Simulation summary

crystal, space group, functional, calculated band gap [eV]
AlCo6Mn5, Cmmm, PBEsol, 0.0